formula, symmetry, system, theory, result
LiRhIn2, Fm-3m, -, WC, cell volume per atom 16.8 A^3/atom
Ba3Ni4Ge12Si4, "I4/mmm, tetragonal", -, GGA-PBE, largest atomic spin magnetic moment 0.000 μB
SnSi4C5, "Cm, monoclinic", -1% uniaxial strain along [010], GFN1-xTB (tight binding), calculated lowest direct bandgap 1.992 eV
TaNbO5, "P21/m, monoclinic", +3% biaxial strain in the (001) plane, HSE06@PBE, calculated lowest direct bandgap 3.582 eV